- bare amorphous HfO2, reaction [C2H6N]* + Ru(tmm)(CO)3 → [C2H6N]Ru(tmm)(CO)2* + CO (Ru(tmm)(CO)3 = tricarbonyl(trimethylenemethane)ruthenium) at a full inhibitor layer of (dimethylamino)trimethylsilane (bound by SiMe3(NMe2) → SiC3H9* + C2H6N*; 0.8 per nm²), 1.19 nm² cell, gas at 10 Pa: transition-state theory on r²SCAN+rVV10 (remark: not checked against measurements; an unconfirmed saddle; one patch of a glass that a learned potential made; with estimated vibrations) log10 of the prefactor of the reaction from the adsorbed state in s⁻¹ (250 °C) 13.1, log10 of the rate constant of the reaction from the adsorbed state in s⁻¹ (250 °C) -9.9
- bare (110) face of copper, reaction Ru(tmm)(CO)3 → Ru(CO)3* + tmm* (Ru(tmm)(CO)3 = tricarbonyl(trimethylenemethane)ruthenium) at a full inhibitor layer of (dimethylamino)trimethylsilane (bound by SiMe3(NMe2) → SiC5H14N* + ½ H2; 1.9 per nm²), 1.08 nm² supercell, gas pressure 10 Pa: transition-state theory on r²SCAN+rVV10 (remark: not checked against measurements; a surface atom is drawn up, over an unknown barrier; from a constrained structure, not a true saddle; the inhibitors move aside, over an unknown barrier; the top may be a constrained point on the way into the layer; the top may be too high; with estimated vibrations) log10 of the prefactor of the reaction from the adsorbed state in s⁻¹ (250 °C) 12.9